DFT results

Within DFT (r2SCAN), BiSe$_{2}$ (Ibam) is found to have a density of 7.208 g/cm³, an average nearest-neighbor distance of 2.947 Å, a lattice parameter along the a axis of 5.828 Å, a b-axis length of 7.611 Å, a lattice constant c of 15.24 Å and a mean first-shell distance at the Se site of 2.933 Å.

Within DFT (r2SCAN), Co2Al3RuCu2 (I4mm) is found to have a ΔH$_{f}$ of -0.24 eV/atom.

IrAl$_{7}$ (Pmmm) was studied in PET-OMAD-S (machine-learned potential), where its ΔH$_{f}$ equals -0.22 eV/atom.

Within Stillinger-Weber (force field), HgCd$_{3}$SSe$_{3}$ (Cm) is found to have an arithmetic mean of the Voigt and Reuss shear moduli of 29.71 GPa, a modulus of elasticity (Hill average) of 75.59 GPa, a maximum phonon frequency at Γ (simulation cell) of 352.2 1/cm, a Voigt-Reuss-Hill Poisson ratio ν$_{VRH}$ of 0.272, an aggregate compressional wave velocity V$_{P}$ of 3.916 km s⁻¹ and a transverse sound velocity v$_{t}$ of the polycrystalline aggregate of 2.191 km s⁻¹.

Within PET-OMat-S (machine-learned potential), CdSn$_{3}$Te$_{4}$ (P4/mmm) is found to have a bulk modulus B of 40 GPa.

Cu$_{2}$NiSnO$_{4}$ (P2/m) was studied in DFT (PBEsol), where its softest optical mode frequency at q = 0 (negative if unstable) equals 47.79 1/cm.

Within MACE-MPA-0 (machine-learned potential), CsRbThSrS$_{4}$ (P2/m) is found to have a softest optical mode frequency at q = 0 (negative if unstable) of 49.43 1/cm.

Within PET-OMat-S (machine-learned potential), TiTaMoIr (F$\bar{4}$3m) is found to have a volume of 15.9 Å3/atom.